First-principles data

Ga₇Te₁₀ [R32], Cl at the Te position (site 1 of 5), site fraction 1/20; r2SCAN; unit-cell edge length a: 14.45 Å; unit-cell parameter c: 18.27 Å; mean distance between the dopant and its 3 nearest neighbours: 2.862 Å; volumetric strain based on volume per atom: -0.092 %